| compound | space group | theory | enthalpy of formation [eV/atom] |
|---|---|---|---|
| Ag2HgSiS2Se2 | Fmm2 | DFT (r2SCAN) | -0.37 |
| InGaAl3As5 | R3m | DFT (r2SCAN) | -0.53 |
| NbW3 | Immm | vdW-DF2 | -0.06 |
| Sc2Se2Te | Immm | DFT (PBEsol) | -1.53 |
| Ga2AlNP2 | P3m1 | TM | -0.33 |
| intermetallic Pd4Ag4AlGa | Cmmm | PET-OMAD-S (machine-learned potential) | -0.43 |
| scandium cobalt nickel boride (ScCoNi2B2) | Cccm | r2SCAN+rVV10 | -0.53 |
| Ag2GeS2Te | Cmc2_1 | PET-OMat-S (machine-learned potential) | -0.18 |